First-principles data

With DFT-PBEsol, we obtain for perovskite CaTiO₃ with 2 substitutional In_Ti and 1 V_O in 8 formula units (lowest-energy configuration found, zero stress, space group P1, pseudocubic axes with a ≤ b ≤ c) (remark: the same calculation in r2SCAN+rVV10 missed its lab check; the cell is polar, so this may be a frozen ferroelectric's response) a soft-mode frequency along a of 76 cm-1, a soft-mode frequency along b of 106 cm-1, a soft-mode frequency along c of 76 cm-1, a soft-mode share of the ionic permittivity along a of 0.13, a soft-mode share of the ionic permittivity along b of 0.22 and a soft-mode share of the ionic permittivity along c of 0.13. Calculations on the 8-formula-unit perovskite SrZrO₃ cell containing 1 Bi and 1 Li in place of Sr atoms (most stable configuration found, stress-free, Pm symmetry, pseudocubic setting (a ≤ b ≤ c)) with DFT-PBEsol (remark: the same calculation in r2SCAN+rVV10 missed its lab check; the cell is polar, so this may be a frozen ferroelectric's response) yield a soft-mode frequency along a of 61 cm-1, a soft-mode frequency along b of 205 cm-1, a soft-mode frequency along c of 57 cm-1, a soft-mode share of the ionic permittivity along a of 0.11, a soft-mode share of the ionic permittivity along b of 0.23 and a soft-mode share of the ionic permittivity along c of 0.27. Calculations on a perovskite cell of 8 BaZrO₃ units with 2 of its zirconium atoms replaced by tin (one quasi-random cell, stress-free, space group Cmcm, pseudocubic axes a ≤ b ≤ c) with DFT (LDA) (remark: the same calculation in r2SCAN+rVV10 missed its lab check) yield a soft-mode frequency along a of 116 cm-1, a soft-mode frequency along b of 116 cm-1, a soft-mode frequency along c of 115 cm-1, a soft-mode share of the ionic permittivity along a of 0.26, a soft-mode share of the ionic permittivity along b of 0.26 and a soft-mode share of the ionic permittivity along c of 0.24. With DFT (LDA), we obtain for the 16-formula-unit rutile TiO₂ cell containing 1 Zn in place of Ti and 1 more in interstitial positions (most stable configuration found, cell and ions fully relaxed, Cm symmetry, ideal rutile axes (a ≤ b)) (remark: the same calculation in r2SCAN+rVV10 missed its lab check; the rutile cell can't hold a distortion that may lower it; undoped rutile TiO2 comes out much too soft) a soft-mode frequency along a of 167 cm-1, a soft-mode frequency along b of 132 cm-1, a soft-mode frequency along c of 178 cm-1, a soft-mode share of the ionic permittivity along a of 0.30, a soft-mode share of the ionic permittivity along b of 0.20 and a soft-mode share of the ionic permittivity along c of 0.39. With DFT-PBEsol, we obtain for a (110) superlattice of perovskite BaTiO3 and BaZrO3 (1 and 1 cation planes in turn, stress-free, space group P4mm, pseudocubic axes a ≤ b) (remark: the same calculation in r2SCAN+rVV10 missed its lab check; the cell is polar, so this may be a frozen ferroelectric's response) a soft-mode frequency along a of 134 cm-1, a soft-mode frequency along b of 134 cm-1, a soft-mode frequency along c of 127 cm-1, a soft-mode share of the ionic permittivity along a of 0.41, a soft-mode share of the ionic permittivity along b of 0.41 and a soft-mode share of the ionic permittivity along c of 0.51. With r²SCAN+rVV10, we obtain for perovskite SrHfO₃:Sc,F (1 Sc_Hf + 1 F_O per 8 f.u.) (lowest-energy configuration found, zero stress, space group P1, pseudocubic axes with a ≤ b ≤ c) (remark: this method missed its lab check) a soft-mode frequency along a of 211 cm-1 and a soft-mode share of the ionic permittivity along a of 0.13. With DFT-PBEsol, we obtain for an anatase-based superlattice with TiO₂ and SiO₂ layers parallel to the (100) plane (2 and 1 cation planes in turn, stress-free, space group P1, the ideal anatase cell's axes) (remark: the same calculation in r2SCAN+rVV10 missed its lab check) a soft-mode frequency along a of 108 cm-1, a soft-mode frequency along b of 145 cm-1, a soft-mode frequency along c of 317 cm-1, a soft-mode share of the ionic permittivity along a of 0.11, a soft-mode share of the ionic permittivity along b of 0.17 and a soft-mode share of the ionic permittivity along c of 0.08. With DFT-PBEsol, we obtain for anatase TiO2 with 3 B for Ti and 1 interstitial B in 16 formula units (lowest arrangement found, stress-free, space group P1, the ideal anatase cell's axes a ≤ b) (remark: the same calculation in r2SCAN+rVV10 missed its lab check) a soft-mode frequency along a of 269 cm-1, a soft-mode frequency along b of 277 cm-1, a soft-mode frequency along c of 347 cm-1, a soft-mode share of the ionic permittivity along a of 0.08, a soft-mode share of the ionic permittivity along b of 0.07 and a soft-mode share of the ionic permittivity along c of 0.16. With DFT-PBEsol, we obtain for perovskite SrTiO₃:Bi,Sc (2 Bi_Sr + 2 Sc_Ti per 8 f.u.) (single SQS, fully relaxed, space group Cc, pseudocubic a ≤ b ≤ c) (remark: the same calculation in r2SCAN+rVV10 missed its lab check; the cell is polar, so this may be a frozen ferroelectric's response; omits the quantum motion that keeps real SrTiO3 non-polar) a soft-mode frequency along a of 41 cm-1, a soft-mode frequency along b of 287 cm-1, a soft-mode frequency along c of 287 cm-1, a soft-mode share of the ionic permittivity along a of 0.21, a soft-mode share of the ionic permittivity along b of 0.08 and a soft-mode share of the ionic permittivity along c of 0.08. With DFT (LDA), we obtain for perovskite BaTiO3 with 4 Sr for Ba and 4 Hf for Ti in 8 formula units (one quasi-random cell, stress-free, space group P1, pseudocubic axes a ≤ b ≤ c) (remark: the same calculation in r2SCAN+rVV10 missed its lab check; the cell is polar, so this may be a frozen ferroelectric's response) a soft-mode frequency along a of 161 cm-1, a soft-mode frequency along b of 69 cm-1, a soft-mode frequency along c of 160 cm-1, a soft-mode share of the ionic permittivity along a of 0.18, a soft-mode share of the ionic permittivity along b of 0.30 and a soft-mode share of the ionic permittivity along c of 0.13. With DFT (LDA), we obtain for perovskite BaTiO₃:La,Sc (2 La_Ba + 2 Sc_Ti per 8 f.u.) (single SQS, zero stress, space group Cm, pseudocubic a ≤ b ≤ c) (remark: the same calculation in r2SCAN+rVV10 missed its lab check; the cell is polar, so this may be a frozen ferroelectric's response) a soft-mode frequency along a of 69 cm-1, a soft-mode frequency along b of 147 cm-1, a soft-mode frequency along c of 147 cm-1, a soft-mode share of the ionic permittivity along a of 0.29, a soft-mode share of the ionic permittivity along b of 0.17 and a soft-mode share of the ionic permittivity along c of 0.17. Calculations on perovskite SrHfO₃ with 1 substitutional W_Hf and 1 V_Sr in 8 formula units (lowest-energy configuration found, zero stress, space group P1, pseudocubic axes with a ≤ b ≤ c) with r²SCAN+rVV10 (remark: this method missed its lab check; the cell is polar, so this may be a frozen ferroelectric's response) yield a soft-mode frequency along a of 67 cm-1, a soft-mode frequency along b of 218 cm-1, a soft-mode frequency along c of 245 cm-1, a soft-mode share of the ionic permittivity along a of 0.14, a soft-mode share of the ionic permittivity along b of 0.09 and a soft-mode share of the ionic permittivity along c of 0.07. Calculations on RP Sr₅Ti₄O₁₃ ((001) film clamped to the lattice of LaNiO3, space group Ccce, the ideal Ruddlesden-Popper cell's axes a ≤ b) with DFT-PBEsol (remark: the same calculation in r2SCAN+rVV10 missed its lab check; r2SCAN+rVV10 missed a lab check of how strain shifts anatase's soft mode) yield a soft-mode frequency along a of 131 cm-1, a soft-mode frequency along b of 131 cm-1, a soft-mode frequency along c of 97 cm-1, a soft-mode share of the ionic permittivity along a of 0.24, a soft-mode share of the ionic permittivity along b of 0.24 and a soft-mode share of the ionic permittivity along c of 0.18. With r²SCAN+rVV10, we obtain for (La, Sc) co-doped Ruddlesden-Popper Sr₄Ti₃O₁₀ (1 La on Sr sites and 1 Sc on Ti sites per 2 formula units) (most stable ordering found, fully relaxed to zero stress, space group P1, a ≤ b in the undistorted Ruddlesden-Popper cell) (remark: this method missed its lab check; the Ruddlesden-Popper cell can't hold tilts that may lower it; the cell is polar, so this may be a frozen ferroelectric's response) a soft-mode frequency along a of 92 cm-1, a soft-mode frequency along b of 123 cm-1, a soft-mode frequency along c of 321 cm-1, a soft-mode share of the ionic permittivity along a of 0.31, a soft-mode share of the ionic permittivity along b of 0.33 and a soft-mode share of the ionic permittivity along c of 0.22. Calculations on a (001) superlattice of perovskite SrZrO3 and BaZrO3 (1 and 1 cation planes in turn, stress-free, space group P21/m, pseudocubic axes a ≤ b) with r²SCAN+rVV10 (remark: this method missed its lab check; its symmetry isn't settled) yield a soft-mode frequency along a of 128 cm-1, a soft-mode frequency along b of 103 cm-1, a soft-mode frequency along c of 103 cm-1, a soft-mode share of the ionic permittivity along a of 0.39, a soft-mode share of the ionic permittivity along b of 0.20 and a soft-mode share of the ionic permittivity along c of 0.23. With DFT (LDA), we obtain for rutile TiO2 with 1 La for Ti and 1 P for Ti in 16 formula units (lowest arrangement found, stress-free, space group P1, the ideal rutile cell's axes a ≤ b) (remark: the same calculation in r2SCAN+rVV10 missed its lab check; the rutile cell is partly reconstructed; the rutile cell can't hold a distortion that may lower it; the cell is polar, so this may be a frozen ferroelectric's response; undoped rutile TiO2 comes out much too soft) a soft-mode frequency along a of 49 cm-1, a soft-mode frequency along b of 49 cm-1, a soft-mode frequency along c of 82 cm-1, a soft-mode share of the ionic permittivity along a of 0.11, a soft-mode share of the ionic permittivity along b of 0.14 and a soft-mode share of the ionic permittivity along c of 0.22. With r²SCAN+rVV10, we obtain for a (111) CaTiO₃/CaZrO₃ perovskite SL (space group P21/c, 1 then 1 cation planes repeated, stress-free, pseudocubic axes c ≥ b ≥ a) (remark: this method missed its lab check) a soft-mode frequency along a of 119 cm-1, a soft-mode frequency along b of 191 cm-1, a soft-mode frequency along c of 191 cm-1, a soft-mode share of the ionic permittivity along a of 0.26, a soft-mode share of the ionic permittivity along b of 0.35 and a soft-mode share of the ionic permittivity along c of 0.35. With DFT (LDA), we obtain for rutile TiO₂ with 1 Ti replaced by V and 1 O by N in a supercell of 16 formula units (most stable configuration found, cell and ions fully relaxed, Cm symmetry, ideal rutile axes (a ≤ b)) (remark: the same calculation in r2SCAN+rVV10 missed its lab check; the cell is polar, so this may be a frozen ferroelectric's response; undoped rutile TiO2 comes out much too soft) a soft-mode frequency along a of 73 cm-1, a soft-mode frequency along b of 73 cm-1, a soft-mode frequency along c of 88 cm-1, a soft-mode share of the ionic permittivity along a of 0.12, a soft-mode share of the ionic permittivity along b of 0.12 and a soft-mode share of the ionic permittivity along c of 0.13. With DFT-PBEsol, we obtain for a perovskite cell of 8 CaTiO₃ units with 1 of its titanium atoms replaced by carbon (stress-relaxed, space-group P1, pseudocubic cell edges a ≤ b ≤ c) (remark: the same calculation in r2SCAN+rVV10 missed its lab check; the cell is polar, so this may be a frozen ferroelectric's response) a soft-mode frequency along a of 94 cm-1, a soft-mode frequency along b of 110 cm-1, a soft-mode frequency along c of 83 cm-1, a soft-mode share of the ionic permittivity along a of 0.17, a soft-mode share of the ionic permittivity along b of 0.24 and a soft-mode share of the ionic permittivity along c of 0.27. With r²SCAN+rVV10, we obtain for perovskite SrZrO3 with 1 Zn for Zr and 2 Nb for Zr in 8 formula units (lowest arrangement found, stress-free, space group P-1, pseudocubic axes a ≤ b ≤ c) (remark: this method missed its lab check) a soft-mode frequency along a of 192 cm-1, a soft-mode frequency along b of 85 cm-1, a soft-mode frequency along c of 174 cm-1, a soft-mode share of the ionic permittivity along a of 0.08, a soft-mode share of the ionic permittivity along b of 0.10 and a soft-mode share of the ionic permittivity along c of 0.17. Calculations on a rock-salt BaO supercell with 1 of its 16 Ba atoms replaced by Ca (R3m, cell relaxed at zero pressure, pseudocubic frame with a ≤ b ≤ c) with DFT (LDA) (remark: the same calculation in r2SCAN+rVV10 missed its lab check; the cell is polar, so this may be a frozen ferroelectric's response) yield a soft-mode frequency along a of 96 cm-1, a soft-mode frequency along b of 96 cm-1, a soft-mode frequency along c of 96 cm-1, a soft-mode share of the ionic permittivity along a of 0.34, a soft-mode share of the ionic permittivity along b of 0.34 and a soft-mode share of the ionic permittivity along c of 0.34. Calculations on a rock-salt MgO supercell with 8 of its 16 Mg atoms replaced by Cd (single stress-free SQS cell, P1, axes apc ≤ bpc ≤ cpc) with DFT (LDA) (remark: the same calculation in r2SCAN+rVV10 missed its lab check) yield a soft-mode frequency along a of 138 cm-1, a soft-mode frequency along b of 101 cm-1 and a soft-mode frequency along c of 101 cm-1. With DFT-PBEsol, we obtain for perovskite SrTiO₃:Ba,Hf (2 Ba_Sr + 2 Hf_Ti per 8 f.u.) (single SQS, fully relaxed, space group Cc, pseudocubic a ≤ b ≤ c) (remark: the same calculation in r2SCAN+rVV10 missed its lab check; the cell is polar, so this may be a frozen ferroelectric's response; omits the quantum motion that keeps real SrTiO3 non-polar) a soft-mode frequency along a of 173 cm-1, a soft-mode frequency along b of 173 cm-1, a soft-mode frequency along c of 81 cm-1, a soft-mode share of the ionic permittivity along a of 0.14, a soft-mode share of the ionic permittivity along b of 0.14 and a soft-mode share of the ionic permittivity along c of 0.11. Calculations on BaTiO₃ perovskite (1 Y replacing Ti, 1 H interstitial, 8-f.u. cell) (lowest-energy configuration found, zero stress, space group P1, pseudocubic axes with a ≤ b ≤ c) with DFT (LDA) (remark: the same calculation in r2SCAN+rVV10 missed its lab check; the cell is polar, so this may be a frozen ferroelectric's response) yield a soft-mode frequency along a of 116 cm-1, a soft-mode frequency along b of 143 cm-1, a soft-mode frequency along c of 159 cm-1, a soft-mode share of the ionic permittivity along a of 0.42, a soft-mode share of the ionic permittivity along b of 0.13 and a soft-mode share of the ionic permittivity along c of 0.24. Calculations on a (110) SrTiO₃/CaTiO₃ perovskite SL (3 and 1 cation planes in turn, stress-free, space group Pnc2, pseudocubic axes a ≤ b) with DFT (LDA) (remark: the same calculation in r2SCAN+rVV10 missed its lab check; the cell is polar, so this may be a frozen ferroelectric's response; omits the quantum motion that keeps real SrTiO3 non-polar) yield a soft-mode frequency along a of 76 cm-1, a soft-mode frequency along b of 76 cm-1, a soft-mode frequency along c of 73 cm-1, a soft-mode share of the ionic permittivity along a of 0.32, a soft-mode share of the ionic permittivity along b of 0.32 and a soft-mode share of the ionic permittivity along c of 0.46. With r²SCAN+rVV10, we obtain for perovskite SrHfO3 with 1 C for Hf in 8 formula units (stress-free, space group P1, pseudocubic axes a ≤ b ≤ c) (remark: this method missed its lab check) a soft-mode frequency along a of 249 cm-1, a soft-mode frequency along b of 231 cm-1, a soft-mode frequency along c of 202 cm-1, a soft-mode share of the ionic permittivity along a of 0.17, a soft-mode share of the ionic permittivity along b of 0.14 and a soft-mode share of the ionic permittivity along c of 0.08.